Simulation summary

With AM05, we obtain for FeTl5Y [I4/mmm] a net spin moment of 0.0 μ_B/atom. With PBEsol, we obtain for Hf2O5Ti [Cmc2_1] a net spin moment of 0.2 μ_B/atom. With r2SCAN, we obtain for Co6TaW [Pmm2] a net spin moment of 0.4 μ_B/atom. With r2SCAN, we obtain for Br5Rb2V [I4mm] a net spin moment of 0.2 μ_B/atom. Calculations on Co5Al [P-62m] with LDA yield a net spin moment of 1.0 μ_B/atom. With PBEsol, we obtain for CuFeNi2Pt [Cm] (R3m ordering, 20% unlike pairs) a net spin moment of 0.8 μ_B/atom. Calculations on Ta3Co7NiAl [P3m1] with r2SCAN yield a net spin moment of 1.0 μ_B/atom. With HSE06, we obtain for CoGaNi2O6 [R3] ((0001) in-plane biaxial strain of +3%, no out-of-plane cell relaxation) a net spin moment of 0.2 μ_B/atom. With r2SCAN50, we obtain for Cl6CrCs2In [Fm-3m] (constrained to the Cs2InCrBr6 lattice) a net spin moment of 0.3 μ_B/atom. Calculations on D03-ordered AlFe3 (+1.5% axial strain along [110] at fixed cross-section) with LDA (VWN) yield a net spin moment of 1.4 μ_B/atom. When unstrained AlFe3 (Fm-3m) is measured, the saturation moment per atom is 1.3 μB. With HSE06, we obtain for LaNiO2 [P4/mmm] (at a pressure of 15 GPa) a net spin moment of 0.2 μ_B/atom. With rev-vdW-DF2, we obtain for Cl6Cr [P-31m] a net spin moment of 0.0 μ_B/atom. With PBEsol+SOC, we obtain for Mn2GeAl [P4/mmm] a net spin moment of 0.6 μ_B/atom. With HSE06, we obtain for Ba4MnCuSi6 [Fmm2] (remark: not the ground state) a net spin moment of 0.4 μ_B/atom. Calculations on ZrMoSe2Te2 [P2/m] with v2-sregTM yield a net spin moment of 0.2 μ_B/atom. With BEEF-vdW, we obtain for HfSe6TiV [Cm] a net spin moment of 0.1 μ_B/atom. Calculations on MnNi10 [C2/m] (under uniaxial strain of +3.6% in the [010] direction) with PBEsol yield a net spin moment of 0.8 μ_B/atom. Calculations on Br2CuFeI2 [P1] (biaxially strained by +2% in the (010) plane) with mTASK yield a net spin moment of 0.0 μ_B/atom. Calculations on GeLaMn [P4/nmm] (under uniaxial strain of -1% in the [001] direction) with BEEF-vdW yield a net spin moment of 0.6 μ_B/atom. Calculations on Co3Fe2Ge [P-3m1] with MS2 yield a net spin moment of 1.8 μ_B/atom. Calculations on Co3Rh5 [P4/mmm] (on the lattice of Co3Pd5) with LDA yield a net spin moment of 0.7 μ_B/atom. With LDA, we obtain for B7BrMn3O13 [F-43c] (ferromagnetic alignment) a net spin moment of 0.6 μ_B/atom. With EV93, we obtain for F3MnTl [Pm-3m] a net spin moment of 0.0 μ_B/atom. Calculations on Ca2Fe3O8Sc [Cm] (constrained to the Ca2ScIn3O8 lattice) with r2SCAN yield a net spin moment of 1.1 μ_B/atom.